bare Ru(0001) slab, reaction Ru(tmm)(CO)3 → Ru(tmm)(CO)2* + CO* (Ru(tmm)(CO)3 = tricarbonyl(trimethylenemethane)ruthenium) at a full inhibitor layer of 1,2,4-triazole (bound by triazole → C2H3N3*; 3.8 per nm²), surface cell area 1.57 nm² by r²SCAN+rVV10 (remark: an unconfirmed saddle; the inhibitors move aside, over an unknown barrier) -> shorter of the two reacting Ru-C distances at the TS 1.87 Å, longer reacting Ru-C distance at the transition state 2.63 Å, Ru–Ru distance at the reaction center in the transition-state structure 3.71 Å
bare Cu(111) slab, reaction Ru(tmm)(CO)3 → Ru(tmm)(CO)2* + CO* (Ru(tmm)(CO)3 = tricarbonyl(trimethylenemethane)ruthenium) at a full inhibitor layer of pivalic acid (bound by tBuCOOH → C5H9O2* + ½ H2; 3.4 per nm²), surface cell area 1.48 nm² by r²SCAN+rVV10 (remark: an unconfirmed saddle; the inhibitors move aside, over an unknown barrier) -> Ru–C distance between the reacting atoms in the transition state 2.80 Å, Ru–Cu distance between the reacting atoms in the transition state 2.59 Å, C–Cu distance between the reacting atoms in the transition state 1.94 Å